Calculated properties

r2SCAN meta-GGA gives TaVRh₂ in P4/mmm, #123 a Bader volume averaged over Ta sites of 13.5 Å3, a Bader volume averaged over V sites of 10.2 Å3 and a Bader volume averaged over Rh sites of 17.6 Å3. r2SCAN meta-GGA gives CaMnSn in P4/nmm a CBM effective mass of 0.64 m_e. r2SCAN meta-GGA gives Sc2Mg2Cu2AgZn in P-4m2 a 400–700 nm absorption cross section per volume of a sphere in water in the small-particle limit of 27 μm²/μm³ and a 700–1350 nm absorption cross section per volume of a sphere in water in the small-particle limit of 4.9 μm²/μm³. r2SCAN meta-GGA predicts that Sr2Cu6Sb5 in I4/mmm has a n(Cu 3d) per atom summed over filled states of 9.8, a centroid of the occupied Cu 3d PDOS (E_F = 0) of -3.30 eV, a n(Sb 5s) per atom summed over filled states of 1.7, a centroid of the occupied Sb 5s PDOS (E_F = 0) of -10.18 eV, a n(Sb 5p) per atom summed over filled states of 4.2 and a centroid of the occupied Sb 5p PDOS (E_F = 0) of -3.63 eV. r²SCAN+rVV10 predicts that C14H13F2N3O2S in P-1 has an electron effective mass m_n* (density of states) of 4.3 m_e, an effective density of states in the conduction band at 300 K of 2.2e+20 cm⁻³, an energy offset of the second conduction band from the first of 0.09 eV, a hole effective mass of 49 m_e, a density-of-states mass m_d* for holes of 15 m_e and a hole effective density of states (Nv) at 300 K of 1.4e+21 cm⁻³. r2SCAN meta-GGA predicts that ZnVO(AsO₄) in Pnma, #62 has a CBM effective mass of 16.00 m_e. r2SCAN meta-GGA predicts that γ′-Fe₃PtN has a Fe–N nearest-neighbor distance of 1.92 angstrom and a Fe–Pt nearest-neighbor distance of 2.72 angstrom. r2SCAN meta-GGA predicts that Ca₂Ni₄InSb₃ in P4̄m2, #115 has a Bader volume averaged over Ca sites of 14.1 Å3, a Bader volume averaged over Ni sites of 16.5 Å3, a Bader volume averaged over In sites of 21.1 Å3 and a Bader volume averaged over Sb sites of 26.4 Å3. r²SCAN+rVV10 gives CsIn₅Br₆ in C2/m, #12 a CBM effective mass of 0.43 m_e. r2SCAN meta-GGA predicts that Ca2ThSi8O20 in I422 has a bulk/shear modulus ratio of 2.41, a compressional wave velocity of 7.63 km/s, a shear sound velocity of 3.94 km/s, a Debye sound velocity v_D of 4.41 km/s, a Debye temperature of 551 K and a minimum lattice contribution to the thermal conductivity of 1.5 W m-1 K-1. r2SCAN meta-GGA predicts that Ca₂MgAl₂Si₃O₁₂ in P1, #1 has an elastic tensor component C24 of 6.0 GPa, an elastic tensor component C25 of -0.2 GPa, an elastic tensor component C26 of -15.8 GPa, an elastic tensor component C34 of 11.4 GPa, an elastic tensor component C35 of -11.0 GPa and an elastic tensor component C36 of -2.0 GPa. r2SCAN meta-GGA predicts that Hf₅TiC₆ in C2/m, #12 has a shear modulus μ of 191 GPa, an elastic modulus (E) of 455 GPa, a lateral contraction ratio ν of 0.19, a density of 11.5 g/cm^3, a bulk modulus of 245 GPa and a universal anisotropy index A^U of 0.01.